Simulation summary

ZrScN2(11-20) surface (R-3m), 11.2 Å thin film
functional: HISS
remark: doubtful
electronic density of states near the Fermi level (within about 0.2 eV): 0.282 states/eV per atom

TiCo2Se3 (P21/m), sheet, 2 layers
functional: GAM
electronic density of states near the Fermi level (within about 0.2 eV): 0.721 states/eV per atom
spin polarization near E_F: -81.64 %
largest atomic spin magnetic moment: 1.761 μ_B

Al8In (I4/mmm)
functional: DFT (r2SCAN)
electronic density of states near the Fermi level (within about 0.2 eV): 0.403 states/eV per atom

ZnAu4Mg3(110) surface (P4/mmm), 6.9 Å thin film
functional: DFT-PBEsol
electronic density of states near the Fermi level (within about 0.2 eV): 0.282 states/eV per atom

LaAgZn2 (Pnma), (001) surface, 15.3 Å film
functional: DFT-PBEsol
electronic density of states near the Fermi level (within about 0.2 eV): 0.767 states/eV per atom

WVTi(100) surface (P4/nmm), 10.8 Å thin film
functional: DFT-PBEsol
electronic density of states near the Fermi level (within about 0.2 eV): 1.276 states/eV per atom

Mo2WTa3 (P4/mmm)
functional: GAM
electronic density of states near the Fermi level (within about 0.2 eV): 0.806 states/eV per atom

Zn2AuMg(100) surface (I-4m2), 6.1 Å thin film
functional: r2SCAN+SOC
remark: doubtful
electronic density of states near the Fermi level (within about 0.2 eV): 0.377 states/eV per atom

AlCu2Ca, slab cut parallel to the (11-20) plane, about 10 Å thick, with silicon in place of the outermost aluminum
functional: DFT-PBEsol
electronic density of states near the Fermi level (within about 0.2 eV): 0.486 states/eV per atom

CuNb2(001) surface (P4/nmm), 9.0 Å thin film
functional: hybrid DFT (HSE06)
electronic density of states near the Fermi level (within about 0.2 eV): 0.772 states/eV per atom

IrY3(100) surface (Pnma), 7.2 Å thin film
functional: DFT (r2SCAN)
electronic density of states near the Fermi level (within about 0.2 eV): 1.270 states/eV per atom

Nb2Hf2CN2 (Imm2)
functional: DFT (r2SCAN)
electronic density of states near the Fermi level (within about 0.2 eV): 0.353 states/eV per atom

Sn2MgNa6(010) surface (C2/m), 10.9 Å thin film
functional: DFT-PBEsol
electronic density of states near the Fermi level (within about 0.2 eV): 0.196 states/eV per atom

VTiAs (P4/nmm)
functional: hybrid DFT (HSE06)
electronic density of states near the Fermi level (within about 0.2 eV): 0.486 states/eV per atom

PdMgSrGe2(100) surface (I-4m2), 8.6 Å thin film
functional: HSE12s
remark: doubtful
electronic density of states near the Fermi level (within about 0.2 eV): 0.394 states/eV per atom

InRh2Ta2 (I4/mmm)
functional: DFT (r2SCAN)
electronic density of states near the Fermi level (within about 0.2 eV): 0.675 states/eV per atom

GaZnTiZr (I-4m2)
functional: vdW-DF2
electronic density of states near the Fermi level (within about 0.2 eV): 0.830 states/eV per atom
⟨v_F⟩: 3.137 10⁵ m/s

Ir2CoAl4 (R-3m), (0001) surface, 19.9 Å film
functional: DFT-PBEsol
electronic density of states near the Fermi level (within about 0.2 eV): 0.515 states/eV per atom

IrZrHf2N(110) surface (Cmcm), 9.3 Å thin film
functional: hybrid DFT (HSE06)
electronic density of states near the Fermi level (within about 0.2 eV): 0.525 states/eV per atom

LaZnAs2, (100) film, about 8 Å thick (on the ordered crystal's own axes)
functional: mBEEF
electronic density of states near the Fermi level (within about 0.2 eV): 0.191 states/eV per atom

NiCoSrP2 (I-4m2)
functional: HSEsol
electronic density of states near the Fermi level (within about 0.2 eV): 0.354 states/eV per atom
spin polarization near E_F: 17.50 %
largest atomic spin magnetic moment: 1.418 μ_B

dititanium nitride (Ti2N) (P-31m), (10-10) facet, 11.8 Å thin film
functional: HISS
electronic density of states near the Fermi level (within about 0.2 eV): 0.392 states/eV per atom

PdIn2 (Fm-3m), (111) surface, 14.7 Å film
functional: hybrid DFT (HSE06)
electronic density of states near the Fermi level (within about 0.2 eV): 0.320 states/eV per atom

NbTi2(001) surface (I4/mmm), 8.7 Å thin film
functional: DFT (LDA)
electronic density of states near the Fermi level (within about 0.2 eV): 1.803 states/eV per atom

In4IrSc5(110) surface (P4/mmm), 8.9 Å thin film
functional: DFT (r2SCAN)
remark: doubtful
electronic density of states near the Fermi level (within about 0.2 eV): 0.743 states/eV per atom

Ni2BaGe(11-20) surface (R-3m), 8.2 Å thin film
functional: r2SCAN+rVV10
remark: doubtful
electronic density of states near the Fermi level (within about 0.2 eV): 0.775 states/eV per atom

MoW2Nb2(010) surface (Fmm2), 9.0 Å thin film
functional: DFT (LDA)
electronic density of states near the Fermi level (within about 0.2 eV): 0.795 states/eV per atom

Au2SbF8 (C2/m), isolated sheet, layer number N = 1
functional: rev-vdW-DF2
electronic density of states near the Fermi level (within about 0.2 eV): 0.057 states/eV per atom

triiron boride (Fe3B) (Pnma), (010) facet, 9.8 Å thin film
functional: DFT (LDA)
electronic density of states near the Fermi level (within about 0.2 eV): 0.999 states/eV per atom
spin polarization near E_F: -8.10 %
largest atomic spin magnetic moment: 2.428 μ_B

rutile-type iridium(IV) oxide(101) surface, 5.2 Å thin film
functional: DFT (r2SCAN)
electronic density of states near the Fermi level (within about 0.2 eV): 0.542 states/eV per atom

Sc5Pd4Au (P4/mmm)
functional: r2SCAN+SOC
electronic density of states near the Fermi level (within about 0.2 eV): 0.623 states/eV per atom

AlRu4Ta2Ti, slab cut parallel to the (110) plane, about 9 Å thick, with gallium in place of the outermost aluminum
functional: DFT (LDA)
electronic density of states near the Fermi level (within about 0.2 eV): 0.554 states/eV per atom